We ran DD-RSH-CAM with spin-orbit coupling on basic lead chromate (No. 12) and found that its theoretical excess of the least direct gap over the band gap by DD-RSH-CAM is 0.35 eV. We ran DD-RSH-CAM with spin-orbit coupling on ordered Mg0.5Cd0.5Te (No. 115) and found that its theoretical excess of the least direct gap over the band gap by DD-RSH-CAM is 0.00 eV. We ran DD-RSH-CAM with spin-orbit coupling on Sr3Sc4O9 (No. 146) and found that its theoretical excess of the least direct gap over the band gap by DD-RSH-CAM is 0.06 eV. We ran DD-RSH-CAM with spin-orbit coupling on BaY2O4 (Pnma) and found that its theoretical excess of the least direct gap over the band gap by DD-RSH-CAM is 0.00 eV. When RbV3O8 (No. 11) is calculated with DD-RSH-CAM with spin-orbit coupling, the theoretical excess of the least direct gap over the band gap by DD-RSH-CAM is 0.17 eV. When cubic magnesium peroxide is calculated with DD-RSH-CAM, the theoretical excess of the least direct gap over the band gap by DD-RSH-CAM is 0.13 eV. We ran DD-RSH-CAM with spin-orbit coupling on Zn2AsN3 (No. 36) and found that its theoretical excess of the least direct gap over the band gap by DD-RSH-CAM is 0.10 eV. We ran DD-RSH-CAM with spin-orbit coupling on barium zinc orthosilicate (No. 173) and found that its theoretical excess of the least direct gap over the band gap by DD-RSH-CAM is 0.04 eV. We ran DD-RSH-CAM with spin-orbit coupling on Ca3Ga2P4 (No. 15) and found that its theoretical excess of the least direct gap over the band gap by DD-RSH-CAM is 0.10 eV. When Sr4PI5 (C2/m) is calculated with DD-RSH-CAM with spin-orbit coupling, the theoretical excess of the least direct gap over the band gap by DD-RSH-CAM is 0.04 eV. We ran DD-RSH-CAM on zircon scandium vanadate and found that its theoretical excess of the least direct gap over the band gap by DD-RSH-CAM is 0.00 eV. We ran DD-RSH-CAM with spin-orbit coupling on InAsSe3 (No. 36) and found that its theoretical excess of the least direct gap over the band gap by DD-RSH-CAM is 0.50 eV. When RbAlS3 (Cc) is calculated with DD-RSH-CAM with spin-orbit coupling, the theoretical excess of the least direct gap over the band gap by DD-RSH-CAM is 0.10 eV. When RbHfF5 (No. 64) is calculated with DD-RSH-CAM with spin-orbit coupling, the theoretical excess of the least direct gap over the band gap by DD-RSH-CAM is 0.03 eV. We ran DD-RSH-CAM with spin-orbit coupling on LuInO3 (No. 185) and found that its theoretical excess of the least direct gap over the band gap by DD-RSH-CAM is 0.24 eV. When Ag2HgSiSe2S2 (C2) is calculated with DD-RSH-CAM with spin-orbit coupling, the theoretical excess of the least direct gap over the band gap by DD-RSH-CAM is 0.16 eV. When LaInS3 (No. 62) is calculated with DD-RSH-CAM with spin-orbit coupling, the theoretical excess of the least direct gap over the band gap by DD-RSH-CAM is 0.22 eV. When Mg4ZnO5 (C2/m) is calculated with DD-RSH-CAM with spin-orbit coupling, the theoretical excess of the least direct gap over the band gap by DD-RSH-CAM is 0.22 eV. We ran DD-RSH-CAM with spin-orbit coupling on Mg2Al2Se5 (No. 164) and found that its theoretical excess of the least direct gap over the band gap by DD-RSH-CAM is 0.00 eV. When ordered CdSe0.2S0.8 (No. 160) is calculated with DD-RSH-CAM with spin-orbit coupling, the theoretical excess of the least direct gap over the band gap by DD-RSH-CAM is 0.00 eV. We ran DD-RSH-CAM with spin-orbit coupling on ordered Mg0.75Zn0.25S (No. 215) and found that its theoretical excess of the least direct gap over the band gap by DD-RSH-CAM is 0.00 eV. When tetragonal silver indium sulfide is calculated with DD-RSH-CAM with spin-orbit coupling, the theoretical excess of the least direct gap over the band gap by DD-RSH-CAM is 0.00 eV. We ran DD-RSH-CAM with spin-orbit coupling on TlCdHfF7 (No. 63) and found that its theoretical excess of the least direct gap over the band gap by DD-RSH-CAM is 0.00 eV. We ran DD-RSH-CAM with spin-orbit coupling on wurtz-stannite Li2CdGeS4 and found that its theoretical excess of the least direct gap over the band gap by DD-RSH-CAM is 0.00 eV. We ran DD-RSH-CAM with spin-orbit coupling on ZnSnN2 (P3m1) and found that its theoretical excess of the least direct gap over the band gap by DD-RSH-CAM is 0.25 eV. We ran DD-RSH-CAM with spin-orbit coupling on Ag2HgGeSe2S2 (No. 1) and found that its theoretical excess of the least direct gap over the band gap by DD-RSH-CAM is 0.00 eV. When Ca2Mg2P3 (No. 12) is calculated with DD-RSH-CAM, the theoretical excess of the least direct gap over the band gap by DD-RSH-CAM is 0.13 eV. When La3Ga5SnO14 (P321) is calculated with DD-RSH-CAM with spin-orbit coupling, the theoretical excess of the least direct gap over the band gap by DD-RSH-CAM is 0.09 eV. When BiIn2GaS6 (No. 11) is calculated with DD-RSH-CAM with spin-orbit coupling, the theoretical excess of the least direct gap over the band gap by DD-RSH-CAM is 0.06 eV. When lanthanum vanadate (No. 14) is calculated with DD-RSH-CAM with spin-orbit coupling, the theoretical excess of the least direct gap over the band gap by DD-RSH-CAM is 0.12 eV. We ran DD-RSH-CAM with spin-orbit coupling on ordered Cd0.8Zn0.2Te (No. 160) and found that its theoretical excess of the least direct gap over the band gap by DD-RSH-CAM is 0.00 eV. When Be2Sn2As3P (C2) is calculated with DD-RSH-CAM with spin-orbit coupling, the theoretical excess of the least direct gap over the band gap by DD-RSH-CAM is 0.15 eV.